aluminum nitride, Al vacancy paired with an Y-for-Al substitution, charge -1, spin 1, about Cs symmetry, nucleus: N with 3 Al at 1.86 to 1.88 Å, with the most spin, mean of 2 alike / PBEsol on HSE06 geometries / isotropic ¹⁴N hyperfine coupling a 10.7 MHz / axial ¹⁴N hyperfine coupling b (A∥ = a + 2b) 14.2 MHz / quadrupole coupling eQVzz/h of ¹⁴N 3.95 MHz / net spin on the atom (in its Voronoi cell) 0.633 electrons
wurtzite GaN in P63mc, Re on Ga's site, charge +2, spin 1, about C3v symmetry, nucleus: N with 1 Re at 1.92 Å and 3 Ga at 2.02 to 2.04 Å, 1.92 Å from the atom with the most spin, mean of 3 alike / DD-PBE0 on HSE06 geometries / isotropic ¹⁴N hyperfine coupling a -1.48 MHz / axial ¹⁴N hyperfine coupling b (A∥ = a + 2b) -1.30 MHz / quadrupole coupling eQVzz/h of ¹⁴N 0.31 MHz / net spin on the atom (in its Voronoi cell) 0.087 electrons